Simulation summary

a single H-for-Al substitution in the surface plane of NiAl(110) with mixed Al/Ni termination (H sits at the side of the vacancy, whose formation is included) was studied in rev-vdW-DF2, where its height h of H above the top atoms of the bare surface equals 0.71 angstrom, its off-center displacement of H equals 2.39 angstrom, its shortest H–Ni distance equals 1.71 angstrom, its shortest H–Al distance equals 1.97 angstrom, its Bader charge of the hydrogen atom equals -0.43 e and its maximal displacement magnitude among host atoms equals 0.11 angstrom.
the transition state for diffusion of H into the Ru/Si-terminated CsCl-type RuSi(110) surface (1.4 × 10¹⁴ H atoms/cm², between the preferred adsorption site and the preferred site up to 2.15 Å below the surface) was studied in rev-vdW-DF2, where its height h of H above the top atoms of the bare surface equals -0.01 angstrom, its shortest H–Si distance equals 1.83 angstrom, its shortest H–Ru distance equals 1.92 angstrom and its Bader charge of the hydrogen atom equals -0.36 e.
Within rev-vdW-DF2, the TS for H penetration into the Ni/Si-terminated NiSi(111) surface (axes b < a < c, 1.3 H atoms/nm², between its most stable site on the surface and that up to 2.15 Å deep) is found to have a height h of H above the top atoms of the bare surface of -0.99 angstrom, a shortest H–Ni distance of 1.54 angstrom, a shortest H–Si distance of 1.79 angstrom and a Bader charge of the hydrogen atom of -0.35 e.
Within rev-vdW-DF2, atomic H on the Si-terminated TaSi2(10-12) surface (1.0 H atoms/nm², most stable site) is found to have a height h of H above the top atoms of the bare surface of 0.79 angstrom, a shortest H–Si distance of 1.64 angstrom, a shortest H–Ta distance of 2.04 angstrom and a Bader charge of the hydrogen atom of -0.56 e.
subsurface interstitial H under the Ni-terminated δ-Ni2Si(100) surface (axes b < a < c, 1.9 H atoms/nm², most stable site up to 2.15 Å deep) was studied in rev-vdW-DF2, where its height h of H above the top atoms of the bare surface equals -1.23 angstrom, its shortest H–Ni distance equals 1.64 angstrom, its shortest H–Si distance equals 1.93 angstrom and its Bader charge of the hydrogen atom equals -0.23 e.
H_Si in CoSi(100) (Co/Si-terminated, site depth 3.0 Å) (H sits at the side of the vacancy, whose formation is included) was studied in rev-vdW-DF2, where its height h of H above the top atoms of the bare surface equals -2.44 angstrom, its off-center displacement of H equals 0.99 angstrom, its shortest H–Co distance equals 1.68 angstrom, its Bader charge of the hydrogen atom equals -0.16 e and its maximal displacement magnitude among host atoms equals 0.12 angstrom.
Within rev-vdW-DF2, the transition state for diffusion of H into the Si-terminated C54-TiSi2(111) surface (axes a < b < c, 1.5 H atoms/nm², between its most stable site up to 2.15 Å deep and that 2.15 to 4.3 Å deep) (remark: the clean surface is partly reconstructed) is found to have a height h of H above the top atoms of the bare surface of -2.23 angstrom, a shortest H–Si distance of 1.77 angstrom, a shortest H–Ti distance of 1.77 angstrom and a Bader charge of the hydrogen atom of -0.56 e.
Within rev-vdW-DF2, atomic H on the Si-terminated NiSi2(111) surface (the most weakly bound atom of an adsorbed layer of 9.8 H atoms/nm² (5 per cell), with the others left on the surface, most stable site) is found to have a height h of H above the top atoms of the bare surface of 0.74 angstrom, a shortest H–Ni distance of 1.54 angstrom, a shortest H–Si distance of 1.86 angstrom, a distance d_H–H to the nearest neighbouring H of the overlayer of 2.20 angstrom and a Bader charge of the hydrogen atom of -0.28 e.
Within rev-vdW-DF2, interstitial hydrogen just below the iridium (111) surface (weakest-bound H at 15.5 atoms/nm² (9/cell), most stable site at 2.15–4.3 Å depth, others still adsorbed) is found to have a height h of H above the top atoms of the bare surface of -3.37 angstrom, a shortest H–Ir distance of 1.90 angstrom, a distance d_H–H to the nearest neighbouring H of the overlayer of 4.66 angstrom and a Bader charge of the hydrogen atom of 0.00 e.